Calculated properties

Within r2SCAN on HSE06 geometries, a carbon dopant on an oxygen site in α-quartz silicon dioxide [P3_221] (charge -1, spin 1/2, about C1 symmetry, nucleus: O with 2 Si at 1.60 to 1.65 Å, 2.81 Å from the atom with the most spin) is found to have a ¹⁷O CQ of -4.74 MHz and a site spin magnetisation (Voronoi-cell integration) of 0.031 electrons.